Simulation summary

Crystal & Symmetry & System & Method & Remark & Result \\
\hline
CoSeBr & Pmmn & two-dimensional structure, 2 layers & TASK & doubtful & spin polarization near the Fermi level 29.95 % \\
Sr$_{2}$FeNiO$_{6}$ & Fm$\bar{3}$m & neutral vacancy on the nickel sublattice (VNi), 40-atom cell & r2SCAN+rVV10 & doubtful & spin polarization near the Fermi level -40.42 % \\
Mg$_{2}$MnAu$_{9}$ & P4/mmm & - & HSE06 & - & spin polarization near the Fermi level -7.94 %; highest spin moment of any atom 4.624 μ_B \\
Rb2OsF6 & Fm-3m & neutral F interstitial, 36-atom cell & r2SCAN+D3(BJ)-ATM & - & spin polarization near the Fermi level -95.92 %; total spin magnetic moment of the cell 7 μ_B; highest spin moment of any atom 1.269 μ_B \\